First-principles data

compound & symmetry & case & functional & remark & result \\
\hline
Nb$_{3}$Mo$_{3}$PtAl & R3, rhombohedral & - & HSE06 hybrid DFT & - & DOS within ~0.4 eV of E$_{F}$ 0.844 states/eV per atom \\
BaAgCuSb$_{2}$ & P4/nmm, tetragonal & neutral missing Sb atom (v$_{\mathrm{Sb}}$) (4-fold site), 30-atom host supercell & DFT (PBEsol) & - & DOS within ~0.4 eV of E$_{F}$ 0.325 states/eV per atom \\
CaRuZn & C2/m & Mg substituting for Ca, 1 in 12 & DFT (PBEsol) & - & DOS within ~0.4 eV of E$_{F}$ 0.604 states/eV per atom \\
HfTi3C2 & P-3m1 & neutral Ti vacancy, 36-atom cell & HSE06 hybrid DFT & - & DOS within ~0.4 eV of E$_{F}$ 0.471 states/eV per atom \\
YSi$_{2}$ & P6/mmm, hexagonal & - & rMS-RPBEl & - & DOS within ~0.4 eV of E$_{F}$ 0.526 states/eV per atom \\
Y$_{2}$Au$_{3}$Al$_{4}$Sn & P-4m2, tetragonal & - & DFT (PBEsol) & - & DOS within ~0.4 eV of E$_{F}$ 0.322 states/eV per atom \\
Ca$_{2}$Ir$_{4}$ZnGa$_{3}$ & P-4m2, tetragonal & - & HSE06 hybrid DFT & - & DOS within ~0.4 eV of E$_{F}$ 0.276 states/eV per atom; G$_{Hill}$ 28.81 GPa; Hill-averaged Young's modulus 80.28 GPa; single-crystal elastic constant C11 158.3 GPa; single-crystal elastic constant C12 85.27 GPa; single-crystal elastic constant C13 128.6 GPa \\
LaNi6Si4 & P-6m2 & In substituting for Si (9-fold site), 1 in 12 & optB88-vdW & - & DOS within ~0.4 eV of E$_{F}$ 0.563 states/eV per atom \\
NbRhAu & I4mm & neutral Nb vacancy, 27-atom cell & DFT (PBEsol) & - & DOS within ~0.4 eV of E$_{F}$ 0.547 states/eV per atom \\
Cu$_{2}$ZnSnSe$_{3}$Te & Cm, monoclinic & - & HSE06 hybrid DFT & - & DOS within ~0.4 eV of E$_{F}$ 0.013 states/eV per atom \\
Sn4S3Se2Te3 & P3m1 & - & r²SCAN+SOC & - & DOS within ~0.4 eV of E$_{F}$ 0.222 states/eV per atom \\
AgSn$_{5}$ & Fmmm, orthorhombic & neutral missing Sn atom (v$_{\mathrm{Sn}}$) (10-fold site), 24-atom host supercell & DFT (PBEsol) & - & DOS within ~0.4 eV of E$_{F}$ 0.483 states/eV per atom \\
Ca2MgCu3Sn4 & C222 & Li substituting for Cu (8-fold site), 1 in 9 & AM05 & - & DOS within ~0.4 eV of E$_{F}$ 0.376 states/eV per atom \\
LaRh$_{6}$Ge$_{3}$As & P-6m2, hexagonal & substitutional Bi impurity at the Ge site (Bi$_{\mathrm{Ge}}$), 1/9 substitution & DFT (PBEsol) & - & DOS within ~0.4 eV of E$_{F}$ 0.415 states/eV per atom \\
Y$_{8}$O$_{5}$N & C222, orthorhombic & - & TM & - & DOS within ~0.4 eV of E$_{F}$ 0.569 states/eV per atom \\
SnGeSi$_{7}$C$_{3}$ & Cm, monoclinic & - & DFT (PBEsol) & - & DOS within ~0.4 eV of E$_{F}$ 0.200 states/eV per atom; Ge$_{2}$Si$_{7}$C$_{3}$–Sn$_{2}$Si$_{7}$C$_{3}$ mixing energy (Cm endmembers as reference) 34.37 meV per atom \\
MoCrC & P3m1 & neutral Cr-on-Mo antisite, 27-atom cell & MGGAC & - & DOS within ~0.4 eV of E$_{F}$ 0.740 states/eV per atom \\
β′-Mg$_{9}$Si$_{5}$ & - & substitutional Au impurity at the Mg site (Au$_{\mathrm{Mg}}$) (4-fold site), 1/18 substitution & DFT (PBEsol) & - & DOS within ~0.4 eV of E$_{F}$ 0.222 states/eV per atom \\
Y6As2Sb3Bi & P-1 & neutral Y vacancy (next to 2 As, 1 Bi and 3 Sb), 36-atom cell & r²SCAN+D3(BJ)+SOC & - & DOS within ~0.4 eV of E$_{F}$ 0.261 states/eV per atom \\
Cr4AgZnSe8 & I-4m2 & Br substituting for Se (next to 1 Ag and 3 Cr), 1 in 16 & r²SCAN+rVV10 & - & DOS within ~0.4 eV of E$_{F}$ 0.239 states/eV per atom; electron spin polarization in an energy window around E$_{F}$ 53.93 %; total spin magnetic moment of the cell 23.12 μ_B; largest single-site spin moment (m$_{max}$) 3.054 μ_B \\
CoCu3Sn6 & P3m1 & - & r2SCAN meta-GGA & - & DOS within ~0.4 eV of E$_{F}$ 0.433 states/eV per atom; Cu$_{2}$Sn$_{3}$–Co$_{2}$Sn$_{3}$ mixing energy (P63/mmc endmembers as reference) -6.550 meV per atom \\
MgPt$_{2}$Al & I4/mmm, tetragonal & - & DFT-LDA & - & DOS within ~0.4 eV of E$_{F}$ 0.299 states/eV per atom \\
Ba2CuAuO4 & P4/mmm & neutral Cu interstitial, 32-atom cell & r2SCAN meta-GGA & doubtful & DOS within ~0.4 eV of E$_{F}$ 0.368 states/eV per atom; total spin magnetic moment of the cell 1.807 μ_B \\
Ti$_{5}$Ru$_{4}$Ga & P4/mmm, tetragonal & - & r²SCAN-L & - & DOS within ~0.4 eV of E$_{F}$ 0.602 states/eV per atom \\